We ran PBE0-D3(BJ)/SMD//B3LYP-D4 on the aqueous reaction H2O2 + Ge(OH)3(NHGeH3) → Ge(OH)3(OOH) + GeH3(NH2) (undissociated molecules at 1 mol/L in pure water, no explicit solvent) (remark: checked against only a few measurements) and found that its Δ_rG(25 °C) is 8.3 kJ mol⁻¹.
We ran r2SCAN-D4/SMD//B3LYP-D4 on the aqueous reaction HF + Si(NH2)3(OSi(OH)3) → Si(OH)(NH2)3 + SiF(OH)3 (undissociated molecules at 1 mol/L in pure water, no explicit solvent) (remark: checked against only a few measurements; the continuum hydrates HF too weakly) and found that its Δ_rG(25 °C) is -28.6 kJ mol⁻¹.
When the aqueous reaction between SiF3(Si(GeH3)3) and H2O yielding SiF3(OH) plus SiH(GeH3)3 (1 M undissociated species in pure water, implicit solvent only) is calculated with ωB97M-V/C-PCM//B3LYP-D4 (remark: checked against only a few measurements), the Δ_rG(25 °C) is -112.1 kJ mol⁻¹.
When the aq. reaction producing CH3COOH + SiHF(OH)(SiH3) from CH3C(O)OOH + SiH2F(SiH3) (1 M undissociated species in pure water, implicit solvent only) is calculated with r2SCAN-D4/SMD//B3LYP-D4 (remark: checked against only a few measurements), the Δ_rG(25 °C) is -429.4 kJ mol⁻¹.